Calculated properties

r-BN in R3m, sheet, 1 layer; vdW-DF-cx; electron affinity 1.48 eV [measured: BN (cubic, F-43m): electron affinity -0.3 eV]
SnGeSb2Te5(010) surface in Cm, 6.1 Å film; HSE06; electron affinity 3.70 eV